Computed values

RPBE on r2SCAN geometries run on Ni3Si (Pm-3m), Os solute, chemical potentials bounded by the elemental phases or spontaneous vacancy formation, competing compounds not considered (remark: the same calculation in r2SCAN missed its lab check) finished: equilibrium activation energy of diffusion by Ni vacancies, from its most stable site (Ni-rich) = 2.52 eV, equilibrium activation energy of diffusion by Ni vacancies, from its most stable site (Si-rich) = 1.95 eV
RPBE on r2SCAN geometries run on NiSi (Pnma), Rh solute, chemical potentials bounded by the elemental phases or spontaneous vacancy formation, competing compounds not considered (remark: the same calculation in r2SCAN missed its lab check) finished: equilibrium activation energy of diffusion by Ni vacancies, from its most stable site (Ni-rich) = 4.19 eV, equilibrium activation energy of diffusion by Ni vacancies, from its most stable site (Si-rich) = 3.27 eV
PBEsol on r2SCAN geometries run on Ni2Al3 (P-3m1), Y solute, chemical potentials bounded by the elemental phases or spontaneous vacancy formation, competing compounds not considered (remark: the same calculation in r2SCAN missed its lab check; this route is in doubt) finished: equilibrium activation energy of diffusion by Ni vacancies, from its most stable site (Ni-rich) = 6.26 eV, equilibrium activation energy of diffusion by Al vacancies, from its most stable site (Ni-rich) = 2.50 eV, equilibrium activation energy of diffusion by Ni vacancies, from its most stable site (Al-rich) = 2.13 eV, equilibrium activation energy of diffusion by Al vacancies, from its most stable site (Al-rich) = 3.54 eV
r2SCAN meta-GGA run on Ni2Si (Pnma), Zn solute, chemical potentials bounded by the elemental phases or spontaneous vacancy formation, competing compounds not considered (remark: this method missed its lab check) finished: equilibrium activation energy of diffusion by Ni vacancies, from its most stable site (Ni-rich) = 4.18 eV, equilibrium activation energy of diffusion by Ni vacancies, from its most stable site (Si-rich) = 1.42 eV